Task: estimate the PBEsol result for the (101) surface of SrNi2Si2 [I4/mmm] (3.7 Å film).
Answer: work function 4.57 eV